Crystal  Symmetry  System  Method  Remark  Result
amorphous In-Ga-Zn-O (In:Ga:Zn = 1:3:2)  -  O atom (bonded to 2 In and 1 Ga at 1.84 to 2.19 Å), quenched, defect-free, sample ID 4  r2SCAN with semicore states  such values missed their lab check; a learned potential made the glass  C_Q (e²qQ/h) of ¹⁷O 5.02 MHz
bare Mo(110) slab  -  H2 adsorbed on a full inhibitor layer of acetic acid (bound by AcOH → C2H3O* + O* + ½ H2; 3.9 per nm²), A = 1.54 nm², P = 10 Pa  transition-state theory on optB88-vdW//r2SCAN+rVV10  r2SCAN+rVV10 missed its lab check on layers' densities and losses  log₁₀ of the equilibrium fractional surface coverage of the undissociated molecule at 250 °C, reactions excluded -7.2
InGaZnO4  P2/m  Si on Ga's site next to a vacancy of Zn, Ga and Zn ordered in rows, charge -1, atom: O with 2 Ga at 1.83 to 1.96 Å and 1 Zn at 1.91 Å, 2.1 Å from the defect  PBEsol ΔSCF on r2SCAN geometries  such values missed their lab check  O 1s core-level shift relative to the same site in the perfect crystal -1.05 eV; O 1s XPS chemical shift vs. the mean of all oxygen sites in the defect-free crystal -0.96 eV
bare amorphous Al₂O₃ surface  -  reaction MoF6 → MoF5* + F*, A = 1.11 nm², P = 10 Pa  transition-state theory on rev-vdW-DF2//r2SCAN+rVV10  this method missed its lab check on sticking probabilities; a higher saddle may lie on the way; one patch of a glass that a learned potential made; the adsorbed molecule has a nearly broken bond  log10(k/s⁻¹) from the adsorbed state at 250 °C 12.4